Q: What does rev-vdW-DF2 give for the band of the bend of OH bonded to two Hf (mixed with the antisymmetric Mo-O stretch of O bonded to Hf and Mo; the 3rd highest in wavenumber of 4 such; one mode per cell) at the reacting site before the step O-H* + O-MoO2Cl* → (O)2MoO2* + HCl (earlier: MoO2Cl2 binds at O-H and loses Cl as HCl) on hydroxylated m-HfO2(-111) surface (OH coverage: 2.3 nm⁻² terminal, 2.3 nm⁻² bridging) (cell area 1.3 nm²) (remark: such values missed their lab check in r2SCAN+rVV10; other bonds also changed, which the equation doesn't show)?
A: The ω_harm is 856 cm^-1.

Task: estimate the DFT-r2SCAN result for a Ga atom (neighbours O at 1.79, 1.83 and 1.87 Å; H at 1.64 Å; nearest metal Ga at 3.04 Å; 1.64 Å from the defect) at an O vacancy holding one H (charge +1; as H on metal; the missing O was bonded to 1 In and 2 Ga; nearest metals Ga at 1.7 Å, Ga at 1.8 Å, In at 2.6 Å, Ga at 3.3 Å and In at 3.7 Å) in amorphous In-Ga oxide (In:Ga = 1:5) (remark: not checked against measurements; a learned potential made the glass; without the cell's charged background, about 0.2 eV higher per unit of positive charge; with the core hole its sign may differ).
Answer: Ga 1s BE shift (initial state only) vs. mean Ga BE of the defect-free film 0.30 eV and ΔEB(Ga 1s, initial state) with respect to the same site in the defect-free cell 0.52 eV

Task: estimate the G0W0@ωB97X-D3(BJ)//ωB97X-D3(BJ) result for gaseous Mo(C4H6)(CO)4 (name: (butadiene)tetracarbonylmolybdenum) (remark: not checked against measurements).
Answer: vertical ionization energy from occupied level 19 (counted from the HOMO, degenerate levels as one) 21.0 eV, vertical ionization energy from occupied level 20 (counted from the HOMO, degenerate levels as one) 23.5 eV, vertical ionization energy from occupied level 21 (counted from the HOMO, degenerate levels as one) 26.0 eV and vertical ionization energy from occupied level 22 (counted from the HOMO, degenerate levels as one) 34.3 eV

Task: estimate the DD-PBE0 on HSE06 geometries result for Nb_{Si} in 4H-SiC (4H polytype, charge 0, spin 1/2, on the quasi-cubic site of Si, about C1 symmetry, nucleus: Si with 4 C at 1.85 to 1.89 Å, 3.16 Å from the atom with the most spin) (remark: not fully relaxed; the isotropic part lacks core polarization).
Answer: ²⁹Si isotropic hyperfine coupling constant -51.0 MHz and anisotropic ²⁹Si hyperfine constant b (A∥ = a + 2b) -2.37 MHz